We ran DFT-r2SCAN on TaN (P-6m2) (WC-type structure, under a constant hydrostatic pressure of 4 GPa, in tension along [0001], other stresses relaxed, stress and strain counted from the hydrostatic state) and found that its transverse strain along [2-1-10] at 15% tensile strain is -1.7 %.
We ran DFT-r2SCAN on C (Fd-3m) (in compression along [111], other stresses relaxed) and found that its lateral strain ε_lat parallel to [1-10] at 24% axial shortening is 4.0 %, its lateral strain ε_lat parallel to [1-10] at 26% axial shortening is 5.1 %, its lateral strain ε_lat parallel to [1-10] at 27.2% axial shortening is 6.4 %, its lateral strain ε_lat parallel to [1-10] at 27.7% axial shortening is 7.1 %, its lateral strain ε_lat parallel to [1-10] at 28% axial shortening is 7.5 % and its lateral strain ε_lat parallel to [1-10] at 28.5% axial shortening is 8.2 %.
We ran DFT-r2SCAN on Au (Fm-3m) (in tension along [111], other stresses relaxed) (remark: past the first instability in r2SCAN) and found that its transverse strain perpendicular to the loading direction and to [1-10] at 18.8% tensile strain is -4.5 % and its transverse strain perpendicular to the loading direction and to [1-10] at 20% tensile strain is -4.7 %.
When an ordered alloy with As substituting for 1 of 8 N atoms in AlN (P6_3mc) (wurtzite structure, neutral Al8N7As cell of symmetry P3m1, in tension along [0001], other stresses relaxed) is calculated with DFT-r2SCAN, the transverse strain perpendicular to the loading direction and to [2-1-10] at 1% tensile strain is -0.2 %, the transverse strain perpendicular to the loading direction and to [2-1-10] at 2.5% tensile strain is -0.4 %, the transverse strain perpendicular to the loading direction and to [2-1-10] at 5% tensile strain is -0.8 %, the transverse strain perpendicular to the loading direction and to [2-1-10] at 7.5% tensile strain is -1.1 %, the transverse strain perpendicular to the loading direction and to [2-1-10] at 8.8% tensile strain is -1.3 % and the transverse strain perpendicular to the loading direction and to [2-1-10] at 10% tensile strain is -1.4 %.
When Cu (Fm-3m) (under a constant hydrostatic pressure of 8 GPa, in tension along [100], other stresses relaxed, stress and strain counted from the hydrostatic state) is calculated with DFT-r2SCAN (remark: past the first instability in r2SCAN), the transverse strain perpendicular to the loading direction and to [010] at 40% tensile strain is -7.0 %, the transverse strain perpendicular to the loading direction and to [010] at 42.5% tensile strain is -7.1 %, the transverse strain perpendicular to the loading direction and to [010] at 45% tensile strain is -7.2 % and the transverse strain perpendicular to the loading direction and to [010] at 47.5% tensile strain is -7.4 %.
We ran DFT-r2SCAN on GaN (P6_3mc) (wurtzite structure, under a constant hydrostatic pressure of 4 GPa, in tension along [2-1-10], other stresses relaxed, stress and strain counted from the hydrostatic state) and found that its transverse strain along [0001] at 15% tensile strain is -2.9 %, its transverse strain along [0001] at 17.5% tensile strain is -3.5 %, its transverse strain along [0001] at 20% tensile strain is -4.1 %, its transverse strain along [0001] at 22.5% tensile strain is -4.7 %, its transverse strain along [0001] at 23.8% tensile strain is -5.1 % and its transverse strain along [0001] at 25% tensile strain is -5.4 %.
We ran DFT-r2SCAN on GaAs (F-43m) (under a constant hydrostatic tension of 2 GPa, in tension along [100], other stresses relaxed, stress and strain counted from the hydrostatic state) and found that its transverse strain along [010] at 15% tensile strain is -2.7 %, its transverse strain along [010] at 17.5% tensile strain is -2.9 %, its transverse strain along [010] at 20% tensile strain is -3.1 %, its transverse strain along [010] at 22.5% tensile strain is -3.3 %, its transverse strain along [010] at 25% tensile strain is -3.4 % and its transverse strain along [010] at 27.5% tensile strain is -3.7 %.
We ran DFT-r2SCAN on Si (Fd-3m) (under a constant hydrostatic pressure of 4 GPa, in tension along [100], other stresses relaxed, stress and strain counted from the hydrostatic state) and found that its transverse strain along [010] at 15% tensile strain is -3.3 %, its transverse strain along [010] at 17.5% tensile strain is -3.7 %, its transverse strain along [010] at 20% tensile strain is -4.1 %, its transverse strain along [010] at 22.5% tensile strain is -4.5 %, its transverse strain along [010] at 25% tensile strain is -5.3 % and its transverse strain along [010] at 27.5% tensile strain is -6.6 %.
We ran DFT-r2SCAN on WSi2 (I4/mmm) (C11b structure, under a constant hydrostatic tension of 2 GPa, in tension along [001], other stresses relaxed, stress and strain counted from the hydrostatic state) (remark: past the first instability in r2SCAN) and found that its transverse strain along [100] at 10% tensile strain is -1.5 %, its transverse strain along [100] at 12.5% tensile strain is -1.9 %, its transverse strain along [100] at 15% tensile strain is -2.2 %, its transverse strain along [100] at 16.2% tensile strain is -2.3 %, its transverse strain along [100] at 17.5% tensile strain is -2.4 % and its transverse strain along [100] at 20% tensile strain is -2.6 %.
When Rh (Fm-3m) (in tension along [111], other stresses relaxed) is calculated with DFT-r2SCAN (remark: run without spin, though a magnetic state lies lower at the highest stress; past the first instability in r2SCAN), the transverse strain along [1-10] at 10% tensile strain is -1.6 %, the transverse strain along [1-10] at 12.5% tensile strain is -1.9 %, the transverse strain along [1-10] at 15% tensile strain is -2.3 %, the transverse strain along [1-10] at 17.5% tensile strain is -2.5 %, the transverse strain along [1-10] at 20% tensile strain is -2.8 % and the transverse strain along [1-10] at 22.5% tensile strain is -3.0 %.
When TiN (Fm-3m) (in tension along [110], other stresses relaxed) is calculated with DFT-r2SCAN (remark: past the first instability in r2SCAN), the transverse strain along [001] at 30% tensile strain is -5.5 %, the transverse strain along [001] at 32.5% tensile strain is -5.9 %, the transverse strain along [001] at 35% tensile strain is -6.2 %, the transverse strain along [001] at 37.5% tensile strain is -6.5 %, the transverse strain along [001] at 40% tensile strain is -6.8 % and the transverse strain along [001] at 42.5% tensile strain is -7.1 %.
When Ir (Fm-3m) (in tension along [210], other stresses relaxed) is calculated with DFT-r2SCAN (remark: past the first instability in r2SCAN), the transverse strain along [001] at 8.8% tensile strain is -2.9 %, the transverse strain along [001] at 10% tensile strain is -3.5 %, the transverse strain along [001] at 11.2% tensile strain is -4.2 % and the transverse strain along [001] at 12.5% tensile strain is -5.0 %.
When W (Im-3m) (under a constant hydrostatic tension of 2 GPa, in tension along [111], other stresses relaxed, stress and strain counted from the hydrostatic state) is calculated with DFT-r2SCAN, the transverse strain perpendicular to the loading direction and to [1-10] at 30% tensile strain is -7.0 %.
When SiO2 (P3121) (α-quartz structure, in tension along [10-10], other stresses relaxed) is calculated with DFT-r2SCAN, the transverse strain along [-12-10] at 12.5% tensile strain is -2.1 %, the transverse strain along [-12-10] at 15% tensile strain is -2.5 %, the transverse strain along [-12-10] at 17.5% tensile strain is -2.8 %, the transverse strain along [-12-10] at 20% tensile strain is -3.0 %, the transverse strain along [-12-10] at 22.5% tensile strain is -3.2 % and the transverse strain along [-12-10] at 25% tensile strain is -3.4 %.
When HfN (Fm-3m) (in tension along [100], other stresses relaxed) is calculated with DFT-r2SCAN, the transverse strain along [010] at 1% tensile strain is -0.2 %, the transverse strain along [010] at 2.5% tensile strain is -0.4 %, the transverse strain along [010] at 5% tensile strain is -0.7 % and the transverse strain along [010] at 7.5% tensile strain is -1.0 %.
We ran DFT-r2SCAN on Si3N4 (P6_3/m) (β-Si3N4-type structure, in compression along [0001], other stresses relaxed) (remark: past the peak, where the crystal may have given way; past the first instability in r2SCAN) and found that its ε_trans (⊥ load, ⊥ [2-1-10]) at ε_axial = −26% is 5.8 %.